Simulation summary

We ran harmonic transition-state theory on r2SCAN+rVV10//rev-vdW-DF2 on the reaction Ru(CH3C(O)CHC(CH2)O)(acac)2* → Ru(acac)2* + CH3C(O)CHC(CH2)O* on Ru(0001) precovered with 15.7 Si per nm² (1.59 nm² cell, acac: acetylacetonate) (remark: the same calculation in rev-vdW-DF2 missed its lab check on clean surfaces' barriers; the search may have missed a lower arrangement of the layer) and found that its log10(k_1/s⁻¹), forward step, T = 200 °C is 8.8, its log10(k_1/s⁻¹), forward step, T = 300 °C is 9.5, its log10(k_1/s⁻¹), forward step, T = 400 °C is 10.0 and its log10(k_rev/s⁻¹) at 300 °C, per site at unit coverages is -14.1.